At the PBEsol+DMFT level, Cr(V) in BaV2P2 [I4/mmm, no. 139] (1 of 10 replaced) shows a maximum dynamically screened moment of a d shell in the paramagnetic state of 0.837 μB and a largest instantaneous d-shell magnetic moment of 2.180 μB.

At the DFT-PBEsol level, a SrPd2Al(10-10) slab [P63/mmc, no. 194] (3.8 Å thick layer) shows a work function φ of 3.01 eV.